When a surface Ru atom (bonded to 9 Ru, and to Cl of the adsorbate; 1.2 Å below the adsorbate-free surface's top heavy atom; one of 2 alike) beside intact adsorbed ZrCl4 on Ru(0001)-p(2×2)-O (θ = 1/4, hcp sites) (coverage 0.99 per nm²) is calculated with r2SCAN ΔSCF on r2SCAN+rVV10 geometries (remark: its lab check passed, but had no case like this), the core-level Ru 3d5/2 binding energy (from the Fermi level, calibrated to one measured line) is 279.68 eV, the core-level Ru 3d5/2 binding-energy shift (relative to the substrate's own line) is -0.31 eV, the initial-state part of the Ru 3d5/2 shift (relative to the substrate's own line) is -0.27 eV and the final-state (screening) part of the Ru 3d5/2 shift (relative to the substrate's own line) is -0.04 eV.